First-principles data

Compound	Case	Theory	Remark	Result
thermal ALD of Rh on Rh(211) from Rh(C2H4)2Cp, then H2O	doses: 10 Pa for 2 s then 100 Pa for 10 s, with 5 s purges	a mean-field microkinetic model on RPBE//rev-vdW-DF2 (worse than guessing on published processes)	this model missed its lab check; every site acts as a step edge in the model; the precursor already loosens a ligand as it lands; the model has no sink for the precursor's carbon, so any that stays limits growth; no growth of Rh, with solid C favoured; that may be false, as this functional puts deposition too far uphill	net Rh GPC at 100 °C 0.00 atoms/nm²
RhSi deposition by thermal ALD on (011)-oriented, silicon-terminated RhSi (isostructural with MnP, b < a < c) exposed to [RhCl(CO)2]2 and then SiH2I2 in each cycle	doses: 10 Pa for 2 s then 100 Pa for 10 s, with 5 s purges	a mean-field microkinetic model on RPBE//rev-vdW-DF2 (worse than guessing on published processes)	this model missed its lab check; growth from the precursor alone may be false; the model has no sink for the precursor's carbon, so any that stays limits growth; saturation is unsure, as dense layers rebuild the surface; unlimited, CVD-like growth from an endless supply of gas, off the film's composition; the amount may depend on the film's assumed reach	net Rh GPC at 400 °C 2.4 atoms/nm²; net Si GPC at 400 °C 1.4 atoms/nm²